Calculated properties

| formula | system | functional | remark | activation barrier (from the adsorbed state) [eV] |
|---|---|---|---|---|
| OH-terminated SiO<sub>2</sub>(101) (α-cristobalite, single silanols, 4.9 OH nm⁻²) | etch step (*O)3Si(SH) + HF(g) + H2O(g) → (*O)3SiF + H2O(g) + H2S(g) (HF replacing SH, with H2O as the proton's relay), A<sub>cell</sub> = 1.63 nm² | r²SCAN+rVV10 | this method missed its lab check on barriers | 1.22 |